{"formula": "Sc3CuNi2", "sg": "P4/mmm, #123", "xc": "DFT-PBEsol", "bulk modulus [GPa]": 112}
{"formula": "Co4Si", "sg": "I4/m, #87", "xc": "DFT-r2SCAN", "E_form [eV per atom]": -0.13}
{"formula": "moncheite (PtTe2)", "case": "-0.5% [11-20] uniaxial strain", "xc": "DFT-r2SCAN", "wavenumber of the lowest-lying optical phonon at the Brillouin zone centre (negative if imaginary) [cm-1]": 110.5}
{"formula": "MgCdSi2Sb3P", "sg": "P1, #1", "xc": "HISS+SOC", "calculated band gap [eV]": 1.46}
{"formula": "La2Co4Si3Ge", "sg": "Amm2, #38", "xc": "SevenNet-l3i5 (machine-learned potential)", "cell volume per atom [Å³ per atom]": 16.4}
{"formula": "LaCd3Al2", "sg": "P6/mmm, #191", "xc": "rev-vdW-DF2", "E_form [eV per atom]": -0.16}
{"formula": "ZrAgGa2", "sg": "P4/mmm, #123", "case": "(001) plane strained biaxially by +3%, remaining dimensions unchanged", "xc": "DFT-PBEsol", "remark": "without LO-TO splitting", "highest optical phonon frequency at Γ [cm-1]": 201}
{"formula": "MgLa2SnO6", "sg": "R-3, #148", "case": "+2.4% [0001] uniaxial strain", "xc": "DFT-PBEsol", "total energy per atom referenced to zero strain [meV/atom]": 4.400, "applied uniaxial stress (σ > 0 for tension) [GPa]": 4.534}
{"formula": "LaTi2Rh2", "sg": "Fmmm, #69", "xc": "DFT (LDA)", "electronic DOS in a window of about ±0.4 eV centered on the Fermi energy [states/eV per atom]": 0.920}
{"formula": "SrCuTeF", "sg": "P4/nmm, #129", "case": "+1.2% [100] uniaxial strain", "xc": "DFT-PBEsol", "cell volume per atom [Å³ per atom]": 20.0}
{"formula": "PtSnSeS2", "sg": "C2/m, #12", "case": "(010) plane strained biaxially by -2.25%, remaining dimensions unchanged", "xc": "HISS", "calculated band gap [eV]": 2.35}
{"formula": "SnPtS4", "sg": "P-3m1, #164", "xc": "optB88-vdW", "hole eff. mass (directional harmonic avg.) [mₑ]": 1.143}
{"formula": "LaSeO3Cl", "sg": "P21/m, #11", "xc": "DFT-PBEsol", "remark": "doubtful: two programs disagree under PBEsol", "effective mass of electrons [mₑ]": 2.51}
{"formula": "Cs2K3NaH4Br2", "sg": "Amm2, #38", "xc": "DFT-r2SCAN", "E_form [eV per atom]": -0.84}
{"formula": "HfCuNi", "sg": "I4mm", "xc": "PET-OMat-S (machine-learned potential)", "cell volume per atom [Å³ per atom]": 14.6}
{"formula": "Y3LuAl4", "sg": "Im-3m, #229", "xc": "r²SCAN-L", "E_form [eV per atom]": -0.43}